Crystal	Space group	Theory	C$_{33}$ [GPa]	C$_{44}$ [GPa]	VRH Poisson's ratio	Polycrystalline longitudinal sound velocity [km s⁻¹]	Transverse wave speed c$_T$ in a polycrystalline solid [km s⁻¹]	θ$_D$ from elastic constants [K]
ZrRh$_3$Zn$_2$	P$\bar{3}$m1, #164	DFT-PBEsol	328.5	62.30	0.340	5.326	2.626	360.4
MgV4AlC2	P-6m2	DFT-PBEsol	265.4	97.03	0.205	7.874	4.794	682.2